Calculated properties

* cubic In2O3, complex of substitutional germanium on the indium site and substitutional nitrogen on the oxygen site, charge +1, spin 1/2, on the In site with 6 O at a mean 2.18 Å, about C1 symmetry, nucleus: O with 4 In at 2.14 to 2.23 Å, 2.85 Å from the atom with the most spin: HSE06 (remark: this charge is never the stable one) oxygen-17 hyperfine interaction tensor eigenvalue closest to zero -3.38 MHz, intermediate-magnitude principal value of the ¹⁷O hyperfine tensor -3.73 MHz, oxygen-17 hyperfine interaction tensor eigenvalue farthest from zero -23.7 MHz, core correction A_1c to the ¹⁷O Fermi-contact hyperfine coupling 5.47 MHz
* wurtzite AlN alloyed with In at 33.3% of the cation sites, film orientation (0001), -3% biaxial strain, Al32In16N48 simulation cell, one quasi-random structure: HSE06 on r2SCAN+rVV10 geometries (remark: this method missed its lab check) calculated energy band gap (counting any defect levels) 3.2 eV
* P21/c monoclinic phase of ZrO2 with Ce dopants occupying 3.12% of cation sites, cell and ions relaxed to zero stress, single Zr31CeO64 SQS cell: PBEsol orientationally averaged static dielectric constant, clamped cell 21.1, lowest principal static κ at fixed strain 17.4, middle principal static relative permittivity at fixed strain 21.9, maximum principal value of the clamped static dielectric tensor (constant strain) 23.9
* B20 CoSi (P213), relaxed using the r2SCAN functional: PBEsol + Boltzmann transport with a constant mean free path (remark: the same calculation in r2SCAN missed its lab check; may not be converged) Hall carrier density at 295 K from the absolute value of the average Hall coefficient 0.713 ×10²² cm⁻³, carrier Hall mobility normalised to a mean free path of 1 nm at 295 K 0.877 cm²/(V s)
* dissociation of rearranged ZrH2Cl2⁺ into ZrH2Cl⁺ and Cl in the gas phase: ωB97M-V//ωB97X-D3(BJ) (remark: not checked against measurements) 0 K dissociation energy 4.27 eV
* gaseous ReI5, name: rhenium pentaiodide: ωB97M-V//ωB97X-D3(BJ) (remark: a ground state's spin is unsure; spin-contaminated) ΔE for cation relaxation from the neutral equilibrium structure to a rearranged structure -0.38 eV
* Ni3Si (Pm-3m), superlattice extrinsic stacking fault (SESF) on (111), displacement vector 1/3[-1-12] on each of two successive planes: PBEsol on r2SCAN geometries (remark: the same calculation in r2SCAN missed its lab check) planar fault energy 439 mJ/m²
* a free-standing (011) film of 8 cation layers cut from monoclinic (P21/c) ZrO2, with 3 HF taken up on each face per 38 Å² cell: r2SCAN+rVV10 (remark: the same calculation in HSE06 missed its lab check; sensitive to the arrangement of H; the k-mesh can miss a band edge) ionization energy (IE) from the bulk VBM to the mean vacuum level of the two faces 7.84 eV
* an O vacancy in amorphous InGaZnO4 of low density (5.24 g/cm³), 168-atom sample no. 7: HSE06 (remark: a learned potential made the glass; not checked against measurements; corrected for the glass's own relaxation; a lower path may be missing) long-range E_m from the lowest-energy site in the +2 charge state 1.49 eV
* filled skutterudite LaPt4Ge12, relaxed using the r2SCAN functional: HSE06 Sharvin conductance per unit area through the (001) plane 0.429 ×10¹⁵ S/m², Sharvin conductance per unit area through the (110) plane 0.444 ×10¹⁵ S/m², Sharvin conductance per unit area through the (111) plane 0.448 ×10¹⁵ S/m²
* AlN(0001), with NH2 on three in four of the top Al atoms and NH3 on the rest, carrying the product of N-H* + Mo(NtBu)2(NMe2)2 → N-Mo(NtBu)2(NMe2)* + HNMe2, reaction Mo(NtBu)2(NMe2)* + H2 → MoH(NtBu)2* + HNMe2, surface cell area 1.00 nm²: optB88-vdW//r2SCAN+rVV10 (remark: not checked against measurements; the polar slab has an unscreened field; the precursor's own reaction is doubtful; the reference surface relaxed to a lower form) apparent activation energy relative to the separated reactants 1.66 eV, reaction energy to the adsorbed products, relative to the separated reactants 0.33 eV, ΔE, separated reactants → separated products 0.91 eV, gaseous product desorption energy 0.58 eV
* gas-phase dissociation ZnMe2(SMe2)⁻ (in loosely held pieces) → ZnMe(SMe2)⁻ (as loosely held pieces) + CH3: ωB97M-V//ωB97X-D3(BJ) (remark: not checked against measurements; the ion is at best metastable; a dipole-bound anion wouldn't show in this basis) 0 K dissociation energy 2.35 eV